Computed values

## AsTeBr (P3m1)
r2SCAN+rVV10 results
formation energy from the elements: -0.25 eV/atom

## CrK2Cl4F2 (C2/m)
r2SCAN+U results
formation energy from the elements: -2.06 eV/atom